Compound  Space group  Theory  Remark  Top optical phonon [cm⁻¹]
tetragonal CsNaMgSe₂  I4̄m2  PET-OMAD-S (machine-learned potential)  without LO-TO splitting  271
tetragonal Nb₄Ir₄Ga₂BiSb  I4̄  hybrid DFT (HSE06)  without LO-TO splitting  261